Crystal & Case & Method & N–N bond length at the defect [angstrom] & Total spin magnetic moment [μ_B] \\
\hline
GaN & complex of a native nitrogen interstitial and manganese incorporated on the gallium sublattice, Cs-symmetric defect, net charge -1 & r²SCAN & 1.425 & 4 \\